First-principles data

Formula & Symmetry & System & Theory & Remark & Result \\
\hline
Ag$_{2}$Cu$_{3}$ & P4/nmm & (001)-oriented surface & r2SCAN & - & DFT-r2SCAN adsorption energy of atomic hydrogen 0.207 eV; energy of adsorption of CO (r²SCAN meta-GGA) -0.29 eV; atomic hydrogen adsorption energy minus CO adsorption energy from the r²SCAN meta-GGA 0.50 eV \\
CaBe2Ge2-type Ni$_{2}$P$_{2}$Th & - & (112)-oriented surface, slab: large & r2SCAN & - & DFT-r2SCAN adsorption energy of atomic hydrogen -0.493 eV \\
CoLaNi$_{4}$ & Cmmm & (110)-oriented surface & r2SCAN & - & DFT-r2SCAN adsorption energy of atomic hydrogen -1.036 eV \\
NiAs-type NiTe & P6$_{3}$/mmc & (10$\bar{1}$0)-oriented surface, slab: large & r2SCAN & - & DFT-r2SCAN adsorption energy of atomic hydrogen -0.27 eV; DFT-r2SCAN adsorption energy of atomic sulfur -0.25 eV; r2SCAN adsorption energy of H relative to that of S -0.02 eV \\
PdSe$_{2}$ & Pa$\bar{3}$ & (100)-oriented surface & r2SCAN & - & DFT-r2SCAN adsorption energy of atomic hydrogen 0.41 eV; DFT-r2SCAN adsorption energy of atomic sulfur 0.93 eV; r2SCAN adsorption energy of H relative to that of S -0.53 eV \\
BaO$_{8}$Ru$_{2}$ & C2/m & (110)-oriented surface & r2SCAN & - & DFT-r2SCAN adsorption energy of atomic hydrogen -1.079 eV \\
D03 Co$_{3}$Fe & - & (110)-oriented surface & r2SCAN & - & DFT-r2SCAN adsorption energy of atomic hydrogen -0.54 eV; DFT-r2SCAN adsorption energy of atomic sulfur -2.21 eV; r2SCAN adsorption energy of H relative to that of S 1.67 eV \\
B$_{5}$Ir$_{3}$W$_{2}$ & P$\bar{6}$m2 & slab: large & r2SCAN & −0.93 eV on another face & DFT-r2SCAN adsorption energy of atomic hydrogen -1.228 eV \\
Al$_{2}$CoFe$_{4}$ & R$\bar{3}$m & (11$\bar{2}$0)-oriented surface & r2SCAN & - & DFT-r2SCAN adsorption energy of atomic hydrogen -0.79 eV; energy of adsorption of NH$_{2}$ (r²SCAN meta-GGA) -0.78 eV; atomic hydrogen adsorption energy minus NH$_{2}$ adsorption energy from the r²SCAN meta-GGA -0.01 eV \\
TiNiSi-type GePtTi & - & (210)-oriented surface, slab: large & r2SCAN & - & DFT-r2SCAN adsorption energy of atomic hydrogen -0.46 eV; DFT-r2SCAN adsorption energy of atomic nitrogen -1.13 eV; r2SCAN adsorption energy of H relative to that of N 0.668 eV \\
infinite-layer LaNiO$_{2}$ & - & (001)-oriented surface & r2SCAN & - & DFT-r2SCAN adsorption energy of atomic hydrogen -0.16 eV; energy of adsorption of CO (r²SCAN meta-GGA) -1.03 eV; atomic hydrogen adsorption energy minus CO adsorption energy from the r²SCAN meta-GGA 0.87 eV \\
CrNaTe$_{2}$ & P$\bar{3}$m1 & (10$\bar{1}$2)-oriented surface & r2SCAN & - & DFT-r2SCAN adsorption energy of atomic hydrogen 0.72 eV; energy of adsorption of OH (r²SCAN meta-GGA) 0.244 eV; atomic hydrogen adsorption energy minus OH adsorption energy from the r²SCAN meta-GGA 0.48 eV \\
C$_{3}$NbTi$_{2}$ & Pnma & (010)-oriented surface & r2SCAN & - & DFT-r2SCAN adsorption energy of atomic hydrogen -0.19 eV; energy of adsorption of OH (r²SCAN meta-GGA) -0.085 eV; atomic hydrogen adsorption energy minus OH adsorption energy from the r²SCAN meta-GGA -0.11 eV \\
CuGeMn$_{6}$N$_{2}$ & P4/mmm & (001)-oriented surface, slab: large & r2SCAN & - & DFT-r2SCAN adsorption energy of atomic hydrogen -0.34 eV; DFT-r2SCAN adsorption energy of atomic nitrogen -1.40 eV; r2SCAN adsorption energy of H relative to that of N 1.07 eV \\
ThSi2-type Si$_{2}$Y & I4$_{1}$/amd & (105)-oriented surface & r2SCAN & - & DFT-r2SCAN adsorption energy of atomic hydrogen 0.156 eV; energy of adsorption of CO (r²SCAN meta-GGA) -0.73 eV; atomic hydrogen adsorption energy minus CO adsorption energy from the r²SCAN meta-GGA 0.88 eV \\
CrFeP & Pnma & (210)-oriented surface & r2SCAN & - & DFT-r2SCAN adsorption energy of atomic hydrogen -0.881 eV \\
Fe$_{4}$Si$_{7}$Zr$_{4}$ & I4/mmm & (100)-oriented surface & r2SCAN & - & DFT-r2SCAN adsorption energy of atomic hydrogen -1.27 eV; DFT-r2SCAN adsorption energy of atomic nitrogen -2.70 eV; r2SCAN adsorption energy of H relative to that of N 1.44 eV \\
Au$_{2}$Mn & I4/mmm & (110)-oriented surface & r2SCAN & - & DFT-r2SCAN adsorption energy of atomic hydrogen 0.11 eV; energy of adsorption of CO (r²SCAN meta-GGA) -0.63 eV; atomic hydrogen adsorption energy minus CO adsorption energy from the r²SCAN meta-GGA 0.74 eV \\
AlFe$_{5}$Mn$_{2}$ & I4/mmm & (001)-oriented surface & r2SCAN & - & DFT-r2SCAN adsorption energy of atomic hydrogen -0.98 eV; DFT-r2SCAN adsorption energy of atomic nitrogen -2.03 eV; r2SCAN adsorption energy of H relative to that of N 1.05 eV \\
Cu$_{2}$PdTi & Pmmn & (100)-oriented surface, slab: large & r2SCAN & - & DFT-r2SCAN adsorption energy of atomic hydrogen -0.83 eV; DFT-r2SCAN adsorption energy of atomic nitrogen -1.29 eV; r2SCAN adsorption energy of H relative to that of N 0.46 eV \\
Ti3GeN2 & P63/mmc & (10-10) surface & r2SCAN & - & DFT-r2SCAN adsorption energy of atomic hydrogen -0.05 eV; energy of adsorption of OH (r²SCAN meta-GGA) -1.347 eV; atomic hydrogen adsorption energy minus OH adsorption energy from the r²SCAN meta-GGA 1.29 eV \\
AlCaPt & Pnma & (101)-oriented surface, slab: large & r2SCAN & - & DFT-r2SCAN adsorption energy of atomic hydrogen -0.438 eV; energy of adsorption of CO (r²SCAN meta-GGA) -1.21 eV; atomic hydrogen adsorption energy minus CO adsorption energy from the r²SCAN meta-GGA 0.77 eV \\
Cu$_{2}$SnZr & Fm$\bar{3}$m & (111)-oriented surface, slab: large & r2SCAN & - & DFT-r2SCAN adsorption energy of atomic hydrogen -0.641 eV \\
FeNiSi & Pnma & (210)-oriented surface & r2SCAN & - & DFT-r2SCAN adsorption energy of atomic hydrogen -0.69 eV; energy of adsorption of CH$_{3}$ (r²SCAN meta-GGA) 0.68 eV; atomic hydrogen adsorption energy minus CH$_{3}$ adsorption energy from the r²SCAN meta-GGA -1.37 eV \\